First-principles data

CdZnO₂ (#160), (0001)-plane biaxial strain: +2%, cell clamped out of plane by PBE => lowest optical phonon frequency at Γ (imaginary shown as negative) 66.07 1/cm
KCuVN₂ (#115) by SevenNet-0 (machine-learned potential) => lowest optical phonon frequency at Γ (imaginary shown as negative) -166.9 1/cm
K2NaGaAs2 (Ibam) by r2SCAN+D3(BJ) => lowest optical phonon frequency at Γ (imaginary shown as negative) 80.32 1/cm
Hg₂SSe (#115) by LDA => lowest optical phonon frequency at Γ (imaginary shown as negative) 21.74 1/cm
RePtSb (F-43m), on the lattice of MnPtSb by AM05 => lowest optical phonon frequency at Γ (imaginary shown as negative) 107.0 1/cm
chalcopyrite LiInTe₂ (#122) by SevenNet-l3i5 (machine-learned potential) => lowest optical phonon frequency at Γ (imaginary shown as negative) 39.79 1/cm
GaInAlN₃ (#156) by PET-OMat-S (machine-learned potential) => lowest optical phonon frequency at Γ (imaginary shown as negative) 112.0 1/cm
GaAl3N4 (P-4m2), -3.6% biaxial strain in the (110) plane, other dimensions held by CHGNet 0.3.0 (machine-learned potential) => lowest optical phonon frequency at Γ (imaginary shown as negative) 152.7 1/cm